Within Stillinger-Weber (force field), Zn2Cd4SeTe5 in P3m1 (-1.5% biaxial strain parallel to (0001)) (remark: without LO-TO splitting) is found to have a highest zone-center phonon of 291 cm⁻¹.